Computed values

NiCo2S4 (P4122, no. 91) | r²SCAN | atomic volume 15.1 A^3/atom
BaAg2InSn (Imm2, no. 44) | r²SCAN | L* (CIELAB colour) 81 | CIELAB a* -7 | colour coordinate b* 5 | CIE 1976 a,b chroma 9
K3NpO4(O2)2 (P21/c) | r2SCAN shifted to the HSE06 gap | long-wavelength refractive index 1.74 | optical permittivity ε_opt 3.02 | index of refraction at 589 nm 1.82 | birefringence in the long-wavelength limit 0.126 | double refraction for 589 nm light 0.120 | photon energy at which the direct absorption coefficient reaches 1 μm⁻¹ 2.57 eV
Fr5Rb3H8 (R-3m, no. 166) | r2SCAN+rVV10 | mean net atomic charge of Fr from Bader analysis 0.75 e | mean net atomic charge of Rb from Bader analysis 0.78 e | mean net atomic charge of H from Bader analysis -0.76 e
Y2Pd2In (P4/mbm, no. 127) | r²SCAN | electric field gradient V_zz at Y 3.98 ×10²¹ V/m² | asymmetry parameter of the electric field gradient at Y 0.15 | electric field gradient V_zz at Pd 12.4 ×10²¹ V/m² | asymmetry parameter of the electric field gradient at Pd 0.30 | Pd quadrupolar coupling magnitude 198 MHz | highest-frequency Pd NQR line 58.2 MHz
BaMnS3 (Pnma, no. 62) | r²SCAN | m_h* (∥ b) 0.69 m0 | c-axis hole mass m_h,c 1.0 m0 | m*_h,a 2.5 m0
ZrAg2Zn (F-43m) | r²SCAN | mean net atomic charge of Zr from Bader analysis 1.50 e | mean net atomic charge of Ag from Bader analysis -0.59 e | mean net atomic charge of Zn from Bader analysis -0.33 e
SrBiO2Br (Cmcm, no. 63) | HSE06 | computed E_g^dir 4.51 eV | computed electronic band gap E_g with SOC included 4.04 eV | computed direct band gap with SOC 4.18 eV